Calculated properties

[r2SCAN] C [Fd-3m], H(i) defect, net charge -1 e: H–C distance to the 2 nearest C neighbors = 1.16 Å, harmonic hydrogen–carbon stretch constant for the 2 closest carbon atoms = 4.5 eV/Å², H–C distance (3rd to 8th nearest C atoms) = 2.00 Å, H–C stretching force constant for the 3rd to 8th nearest C atoms = 4.5 eV/Å²